Computed values

At the PBEsol level, the band of the bend of OH bonded to Hf and Si (one mode per cell) at the reacting site after the step Hf-O-H* + ZrCl4 → Hf-O-ZrCl3* + HCl (earlier: HfCl4 binds at O-H and loses Cl as HCl, then H2O replaces the grafted group's Cl with OH, releasing HCl (three times)) on α-cristobalite SiO2(101) with 4.9 single silanols per nm² (1.6 nm² cell) (remark: not checked against measurements; the product may have lower forms; rough, from few k-points) shows an IR intensity per cell summed over both in-plane directions of 110 km/mol.
According to r²SCAN+rVV10, the band of the antisymmetric Si-C stretch of CH3 bonded to Si (mixed with the rock of CH3 bonded to Si; one mode per cell) at the reacting site after the step SiMe3(NMe2) → SiMe3* + NMe2* on adsorbate-free Si(100) with tilted dimers in a p(2×2) arrangement (1.2 nm² supercell) (remark: not checked against measurements; this method's intensities are noisy on Si and Ge, and weak ones by twofold or more; the product may have lower forms) has an absolute IR intensity A per cell (E-field perpendicular to the surface) of 0.1 km/mol.